Zn2MoTi3 (Cmmm) by DFT-PBEsol → θD from elastic constants 351.5 K